Sn₃SiGe₄ (space group Amm2), under biaxial strain of -0.5% in the (100) plane by MACE-MPA-0 (machine-learned potential) => lowest optical phonon at the zone centre (negative if imaginary) 43.40 cm⁻¹
Al₃P₂As (space group Imm2) by PBEsol => lowest optical phonon at the zone centre (negative if imaginary) 106.2 cm⁻¹, mean electronic relative permittivity 8.747, long-wavelength refractive index (mean over directions) 2.958
InK₂I₅ (space group C2) by r2SCAN+D4 => lowest optical phonon at the zone centre (negative if imaginary) 17.32 cm⁻¹, mean electronic relative permittivity 3.202, long-wavelength refractive index (mean over directions) 1.789
Au10InSn (space group C2/m) by PBEsol => lowest optical phonon at the zone centre (negative if imaginary) 37.15 cm⁻¹
Sn₂PtNi (space group P3̄m1) by r²SCAN => lowest optical phonon at the zone centre (negative if imaginary) 118.0 cm⁻¹
AlCuMg₄ (space group I422) by HSE06 => lowest optical phonon at the zone centre (negative if imaginary) 111.6 cm⁻¹
cotunnite hafnium dioxide (space group Pnma), under biaxial strain of -2.4% in the (001) plane by r²SCAN => lowest optical phonon at the zone centre (negative if imaginary) 85.60 cm⁻¹, mean electronic relative permittivity 5.315, long-wavelength refractive index (mean over directions) 2.305 [experiment: unstrained HfO2 (phase not stated): electronic permittivity 4 (refractive index squared), refractive index 1.95 (infrared)]
Cu₂AgMg (space group I4/mmm) by PBEsol => lowest optical phonon at the zone centre (negative if imaginary) 133.7 cm⁻¹